NaCuSi6As6 (P2/m) | r2SCAN meta-GGA | average volume per atom 25 Å³ per atom